Compound	Case	Method	Remark	Result
one N2 molecule on free-standing graphene with a six-atom hole (one ring)	-	rev-vdW-DF2 on r²SCAN+rVV10 geometries	r2SCAN+rVV10 missed its lab check on the few such cases measured; a lower path may be missing; the gas bonds to the opening on its way, and may stay there; the molecule can also react with the sheet; partly strain, at r2SCAN+rVV10's lattice constant	energy at the top of the permeation barrier, measured from the gas-phase level 0.26 eV; energy barrier Eb for crossing the membrane from the physisorption well 0.37 eV
surface reaction WF6(ads) + H(ads) → WF5(ads) + HF(ads) on W(110)	-	harmonic transition-state theory on RPBE//rev-vdW-DF2	only an estimate, as no saddle converged; further bonds break past the saddle	log₁₀(k_−1/s⁻¹), reverse step, per site with θ = 1 for each reacting adsorbate, T = 300 °C 6.8
TaN(100) (cubic, clean, distorted)	C atom (bonded to 3 H and N; one of 4 alike) of intact adsorbed Zr(NEtMe)4, 0.65 nm⁻² coverage	r²SCAN on r²SCAN+rVV10 geometries	the thin slab distorts; the surface is metastable, as it has a lower form; the hole is probably overscreened in this small cell	Bader charge on core-ionised C, counting the hole's positive charge -0.83 e; adsorbate Bader electron gain in the core-hole state (overstates charge transfer) 0.58
reactant complex of the gas-phase protolysis Mo((CH3)3CN)2(N(CH3)2)2 + H2O2 → Mo((CH3)3CN)2(N(CH3)2)(OOH) + HN(CH3)2	spin multiplicity 1	ωB97X-D3(BJ)	-	interatomic distance R(Mo-N) for the bond cleaved during the reaction 2.00 Å; Mayer bond order of the Mo–N bond broken in the reaction 0.70; interatomic distance R(H-O) for the bond cleaved during the reaction 0.99 Å; Mayer bond order of the H–O bond broken in the reaction 0.88; Mo–O distance (bond formed in the reaction) 3.68 Å; MBO(Mo–O) for the bond formed during the reaction 0.06